First-principles data

crystal; system; method; remark; core-level Hf 4f7/2 binding-energy shift (relative to the substrate's own line) [eV]
hydroxylated monoclinic HfO2(001), with 7.6 bridging OH per nm²; "surface Hf atom (bonded to 6 O, and to Br of the adsorbate; 1.1 Å below the adsorbate-free surface's top heavy atom) beside reacted HBr (split into Br (on Hf) and H (on O)), coverage 0.95 per nm²"; HSE06 ΔSCF on r2SCAN+rVV10 geometries; "its lab check passed, but had no case like this; other products may be lower; less sure for a transition metal in a compound"; 0.34